DFT results

Task: estimate the SOGGA result for rhombohedral Al$_3$As$_4$B$_2$N in R3m.
Answer: volume 16.1 Å³/atom

Task: estimate the PBEsol result for cubic Ni$_4$RhTa in F$\bar{4}$3m (under biaxial strain of -0.75% in the (001) plane).
Answer: volume 11.7 Å³/atom

Task: estimate the OFR2 result for NiAs-type AlP in P6$_3$/mmc (external pressure of 8 GPa).
Answer: volume 15.0 Å³/atom

Task: estimate the PBEsol result for Ta4WMo in P4/mmm.
Answer: volume 16.8 Å³/atom

Q: What does AM05 give for 2H-CuO$_2$Y (under biaxial strain of +0.5% in the (0001) plane)?
A: The volume is 15.3 Å³/atom.

Q: What does r2SCAN+SOC give for tetragonal BInTi$_2$Zr in P4/mmm?
A: The volume is 17.5 Å³/atom.

Q: What does HSE06 give for orthorhombic Au$_3$Ba$_2$Ga in Pmm2?
A: The volume is 28.6 Å³/atom.

Task: estimate the rev-vdW-DF2 result for monoclinic Br$_6$F$_3$Lu$_2$Y in C2/m.
Answer: volume 27.7 Å³/atom

Q: What does LDA give for trigonal AlGa$_2$PSb$_2$ in P3m1?
A: The volume is 25.2 Å³/atom.

Task: estimate the r2SCAN result for cubic CsK$_2$Sb.
Answer: volume 40.4 Å³/atom

Q: What does vdW-DF3-opt2 give for LaIr2Zn2 in I4/mmm?
A: The volume is 18.4 Å³/atom.

Task: estimate the vdW-DF-cx result for cubic Fe$_4$NbSc in F$\bar{4}$3m.
Answer: volume 13.1 Å³/atom